{"compound": "(111) surface of iridium with 25% of its fcc hollows occupied by oxygen in a 2×2 superstructure", "system": "Co atom (bonded to H, 5 C and Co) of intact adsorbed dicobalt hexacarbonyl tert-butylacetylene, θ = 0.98 nm⁻²", "method": "r2SCAN on r2SCAN+rVV10 geometries", "remark": "at best metastable, as a reacted form is lower", "Bader atomic charge q(Co) in the electronic ground state [e]": 0.57, "Bader atomic charge q(Co) in the core-hole final state, hole charge counted [e]": 0.41, "adsorbate's uptake of Bader electrons in response to core ionisation (overstates the charge transfer)": 0.91}
{"compound": "hexagonal Re", "space_group": "P6₃/mmc", "system": "Co on a lattice site (Co_Re)", "method": "r²SCAN", "partial charge on cobalt from Bader analysis [e]": -0.11, "magnetic moment on the Co atom [μB]": 0.0, "relaxation volume [Å3]": -4.2, "d_min(Co-Re) [angstrom]": 2.69}
{"compound": "adsorbate-free CoSi₂(111) cut to expose an intact Si-Co-Si sandwich layer", "system": "surface Co atom (bonded to 7 Si, and to Si of the adsorbate; 0.4 Å below the adsorbate-free surface's top heavy atom) beside intact adsorbed SiH2(NMe2)2, θ = 0.91 nm⁻²", "method": "r2SCAN on r2SCAN+rVV10 geometries", "remark": "partly dissociated, with a bond stretched by over 18%", "Bader atomic charge q(Co) in the electronic ground state [e]": -1.13, "Bader atomic charge q(Co) in the core-hole final state, hole charge counted [e]": -0.85}
{"compound": "trigonal Ta₂C", "space_group": "P3̄m1", "system": "Co-for-C substitution (Co_C)", "method": "r²SCAN", "partial charge on cobalt from Bader analysis [e]": -1.51, "magnetic moment on the Co atom [μB]": 0.0, "relaxation volume [Å3]": 9.4, "d_min(Co-Ta) [angstrom]": 2.30}
{"compound": "single cobalt adatom on suspended monolayer InSe without defects", "system": "relaxed adsorption geometry", "method": "r2SCAN+rVV10", "Bader partial charge of cobalt [e]": 0.24, "Hirshfeld atomic spin moment, Co [μB]": 1.34, "M_tot [μB]": 1, "d_min(Co–Se) [angstrom]": 2.34, "d_min(Co–In) [angstrom]": 2.50}
{"compound": "TaSi2", "space_group": "P6222", "system": "Co on Ta's site", "method": "r²SCAN", "partial charge on cobalt from Bader analysis [e]": 0.03, "magnetic moment on the Co atom [μB]": 1.13, "relaxation volume [Å3]": -5.9, "d_min(Co-Si) [angstrom]": 2.52, "d_min(Co-Ta) [angstrom]": 3.24}
{"compound": "TiAl3", "space_group": "I4/mmm", "system": "Co on Al's site, the lowest of the inequivalent sites", "method": "r²SCAN", "partial charge on cobalt from Bader analysis [e]": -1.21, "magnetic moment on the Co atom [μB]": 1.61, "relaxation volume [Å3]": -4.3, "d_min(Co-Al) [angstrom]": 2.63, "d_min(Co-Ti) [angstrom]": 2.85}
{"compound": "Al3Sc", "space_group": "Pm-3m", "system": "Co on Al's site at the antiphase boundary on (111), with a shift of 1/2[1-10]", "method": "r²SCAN", "net atomic charge of Co from Bader analysis, site nearest the fault plane [e]": -0.98, "d_min(Co–X) at the site nearest the fault plane, X = any neighboring atom [angstrom]": 2.739, "cobalt Bader net charge away from the fault (bulk-like site) [e]": -0.96, "distance between Co and its closest neighboring atom, far from the fault [angstrom]": 2.776, "defect relaxation volume away from the fault, in the bulk-like region [Å3]": -4.8}
{"compound": "bare Co(0001) slab", "system": "surface Co atom (bonded to H and 9 Co, and to S of the adsorbate; 0.1 Å above the adsorbate-free surface's top heavy atom) beside reacted BuSH (split into C4H9S (on Co) and H (on Co)), θ = 1.19 nm⁻²", "method": "r2SCAN on r2SCAN+rVV10 geometries", "remark": "other products may be lower", "Bader atomic charge q(Co) in the electronic ground state [e]": 0.16, "Bader atomic charge q(Co) in the core-hole final state, hole charge counted [e]": 0.04, "ground-state spin moment on the cobalt atom [μB]": 1.67, "Co local magnetic moment (spin part, with core hole) [μB]": 0.40}
{"compound": "lone cobalt atom on a free-standing one-layer h-BN membrane with a 21.8° pentagon/heptagon tilt grain boundary of the N-N bonded type", "system": "adsorption from the upper side, relaxed", "method": "r2SCAN+rVV10", "Bader partial charge of cobalt [e]": 0.12, "Hirshfeld atomic spin moment, Co [μB]": 2.77, "M_tot [μB]": 3, "d_min(Co–B) [angstrom]": 2.27, "d_min(Co–N) [angstrom]": 2.28}
{"compound": "trigonal Ta₂N", "space_group": "P3̄1m", "system": "Co-for-N substitution (Co_N), most stable of the symmetry-inequivalent sites", "method": "r²SCAN", "partial charge on cobalt from Bader analysis [e]": -1.72, "magnetic moment on the Co atom [μB]": 0.0, "relaxation volume [Å3]": 11.6, "d_min(Co-Ta) [angstrom]": 2.32}
{"compound": "hexagonal TaN", "space_group": "P6̄m2", "system": "Co interstitial (Coᵢ)", "method": "r²SCAN", "partial charge on cobalt from Bader analysis [e]": -0.44, "magnetic moment on the Co atom [μB]": 0.37, "relaxation volume [Å3]": 13.2, "d_min(Co-N) [angstrom]": 1.86, "d_min(Co-Ta) [angstrom]": 2.33}
{"compound": "an extra Co atom in amorphous HfSiO4", "system": "charge 0, mean over cells' lowest sites", "method": "r²SCAN", "remark": "a learned potential made the glass", "Bader partial charge of cobalt [e]": 0.41, "M_tot [μB]": 1.7}
{"compound": "pristine (0001) facet of α-phase Al₂O₃", "system": "Co atom (bonded to 7 C) of intact adsorbed CoCp(CO)2, θ = 0.73 nm⁻²", "method": "r2SCAN on r2SCAN+rVV10 geometries", "remark": "less sure, as electrons probably drifted into a level that the hole pulls down", "Bader atomic charge q(Co) in the core-hole final state, hole charge counted [e]": 0.49, "adsorbate's uptake of Bader electrons in response to core ionisation (overstates the charge transfer)": 0.18}
{"compound": "interstitial Co atom in amorphous hydrogenated silicon carbonitride, a-SiCN:H, containing 39 at.% H", "system": "q = +1, mean over supercells", "method": "r²SCAN", "remark": "the glass is a bond-switching model", "atoms-in-molecules charge of Co at the migration TS [e]": 0.60, "N↑ − N↓ at the saddle point of migration [μB]": 2, "Co nearest-neighbor distance at the top of the migration barrier [angstrom]": 1.90, "elastic strain energy of the glass network at the migration transition state [eV]": 0.99}
{"compound": "Cu", "space_group": "Fm-3m", "system": "Co migration by the vacancy mechanism, on Cu's site, paired with a vacancy of Cu", "method": "r²SCAN", "net Bader charge of the Co atom in the transition state [e]": 0.22, "m_Co at the TS [μB]": 1.87, "defect relaxation volume in the saddle-point configuration [Å3]": -1.4, "shortest Co–Cu separation in the transition-state geometry [angstrom]": 2.49}
{"compound": "hexagonal Ti₃SiC₂", "space_group": "P6₃/mmc", "system": "Co-for-Ti substitution (Co_Ti), most stable of the symmetry-inequivalent sites", "method": "r²SCAN", "partial charge on cobalt from Bader analysis [e]": 0.37, "magnetic moment on the Co atom [μB]": 0.83, "relaxation volume [Å3]": -5.6, "d_min(Co-C) [angstrom]": 2.07, "d_min(Co-Si) [angstrom]": 2.54}
{"compound": "hexagonal MoP", "space_group": "P6̄m2", "system": "Co diffusion by exchange with a vacancy, on the Mo sublattice, in a pair with one Mo vacancy", "method": "r²SCAN", "net Bader charge of the Co atom in the transition state [e]": 0.43, "m_Co at the TS [μB]": 1.43, "defect relaxation volume in the saddle-point configuration [Å3]": 1.4, "shortest Co–P separation in the transition-state geometry [angstrom]": 2.40}
{"compound": "one Co atom on free-standing monolayer 1T-TiS2 with one S vacancy in the upper face", "system": "where it lands from above", "method": "r2SCAN+rVV10", "Bader partial charge of cobalt [e]": 0.21, "Hirshfeld atomic spin moment, Co [μB]": 1.03, "M_tot [μB]": 0.99, "d_min(Co–S) [angstrom]": 2.12, "d_min(Co–Ti) [angstrom]": 2.40}
{"compound": "one Co atom on free-standing pristine monolayer GaSe", "system": "where it lands", "method": "r2SCAN+rVV10", "Bader partial charge of cobalt [e]": 0.31, "Hirshfeld atomic spin moment, Co [μB]": 1.26, "M_tot [μB]": 1, "d_min(Co–Ga) [angstrom]": 2.13, "d_min(Co–Se) [angstrom]": 2.29}
{"compound": "Ti2AlN", "space_group": "P63/mmc", "system": "Co on Al's site", "method": "r²SCAN", "partial charge on cobalt from Bader analysis [e]": -1.22, "magnetic moment on the Co atom [μB]": 1.74, "relaxation volume [Å3]": -2.1, "d_min(Co-Ti) [angstrom]": 2.79, "d_min(Co-Al) [angstrom]": 2.86}
{"compound": "cubic NbC", "space_group": "Fm3̄m", "system": "Co-for-Nb substitution (Co_Nb)", "method": "r²SCAN", "partial charge on cobalt from Bader analysis [e]": 0.84, "magnetic moment on the Co atom [μB]": 1.88, "relaxation volume [Å3]": -2.4, "d_min(Co-C) [angstrom]": 2.14}
{"compound": "Co atom inserted into amorphous TiO₂", "system": "q = +3, mean over supercells", "method": "r²SCAN", "remark": "a learned potential made the glass; an electronic state is unsure", "atoms-in-molecules charge of Co at the migration TS [e]": 1.52, "N↑ − N↓ at the saddle point of migration [μB]": 2.7, "Co nearest-neighbor distance at the top of the migration barrier [angstrom]": 1.81, "elastic strain energy of the glass network at the migration transition state [eV]": 4.63}
{"compound": "tetragonal Mo₂N", "space_group": "I4₁/amd", "system": "Co interstitial (Coᵢ)", "method": "r²SCAN", "partial charge on cobalt from Bader analysis [e]": -0.69, "magnetic moment on the Co atom [μB]": 0.0, "relaxation volume [Å3]": 12.2, "d_min(Co-Mo) [angstrom]": 2.20}
{"compound": "TaB2", "space_group": "P6/mmm", "system": "Co migration by the vacancy mechanism, on Ta's site, paired with a vacancy of Ta", "method": "r²SCAN", "cobalt Bader net charge in the minimum-energy state [e]": 0.24, "magnetic moment of the cobalt atom in the minimum-energy configuration [μB]": 0.0, "relaxation volume Ω_rel of the lowest-energy state [Å3]": -5.1, "nearest cobalt-boron separation in the lowest-energy state [angstrom]": 2.02}
{"compound": "tetragonal Ti₂CN", "space_group": "I4₁/amd", "system": "Co diffusion by exchange with a vacancy, ordered alloy, substitutional on the Ti site, paired with a Ti vacancy", "method": "r²SCAN", "net Bader charge of the Co atom in the transition state [e]": 0.74, "m_Co at the TS [μB]": 1.66, "defect relaxation volume in the saddle-point configuration [Å3]": 3.8, "shortest Co–C separation in the transition-state geometry [angstrom]": 1.98, "shortest Co–N separation in the transition-state geometry [angstrom]": 1.99, "shortest Co–Ti separation in the transition-state geometry [angstrom]": 2.51}
{"compound": "isolated Co atom on defective free-standing ML 1H-WS₂ (one V_S, upper S sublayer)", "system": "adsorption from the upper side, relaxed", "method": "r2SCAN+rVV10", "Bader partial charge of cobalt [e]": 0.15, "Hirshfeld atomic spin moment, Co [μB]": 1.60, "M_tot [μB]": 1, "d_min(Co–W) [angstrom]": 2.49}
{"compound": "hexagonal ZnO", "space_group": "P6₃mc", "system": "Co replacing Zn at the I_1 fault, (0001) plane,, net charge 0 e", "method": "r²SCAN", "net atomic charge of Co from Bader analysis, site nearest the fault plane [e]": 1.28, "d_min(Co–X) at the site nearest the fault plane, X = any neighboring atom [angstrom]": 1.975, "cobalt Bader net charge away from the fault (bulk-like site) [e]": 1.28, "distance between Co and its closest neighboring atom, far from the fault [angstrom]": 1.974, "defect relaxation volume away from the fault, in the bulk-like region [Å3]": 0.0}
{"compound": "Co_i in a-SiN:H ([H] = 20 at.%)", "system": "q = 0, mean over supercells", "method": "r²SCAN", "remark": "the glass is a bond-switching model", "atoms-in-molecules charge of Co at the migration TS [e]": 0.27, "N↑ − N↓ at the saddle point of migration [μB]": 1, "Co nearest-neighbor distance at the top of the migration barrier [angstrom]": 1.75, "elastic strain energy of the glass network at the migration transition state [eV]": 1.45}
{"compound": "gaseous tricarbonyl(nitrosyl)cobalt (Co(CO)3(NO))", "system": "Co atom (bonded to N and 3 C), gas phase, single molecule", "method": "r2SCAN on r2SCAN+rVV10 geometries", "Bader atomic charge q(Co) in the electronic ground state [e]": 0.66, "Bader atomic charge q(Co) in the core-hole final state, hole charge counted [e]": 0.54}
{"compound": "bare, unpassivated (001) surface of the C54 polymorph of TiSi₂", "system": "Co atom (bonded to H and 2 C, and to 2 Si and Ti of the surface) of intact adsorbed CoCp2, θ = 0.64 nm⁻²", "method": "r2SCAN on r2SCAN+rVV10 geometries", "remark": "the thin slab distorts; the surface is metastable, as it has a lower form; partly dissociated, with a bond stretched by over 18%", "Bader atomic charge q(Co) in the electronic ground state [e]": -0.39, "Bader atomic charge q(Co) in the core-hole final state, hole charge counted [e]": -0.27, "adsorbate's uptake of Bader electrons in response to core ionisation (overstates the charge transfer)": 0.85}
{"compound": "1T-ZrS₂ monolayer, free-standing, with adjacent upper-face and lower-face S vacancies at minimum separation and one Co atom", "system": "relaxed adsorption geometry", "method": "r2SCAN+rVV10", "Bader partial charge of cobalt [e]": -0.61, "d_min(Co–S) [angstrom]": 2.20, "d_min(Co–Zr) [angstrom]": 2.51}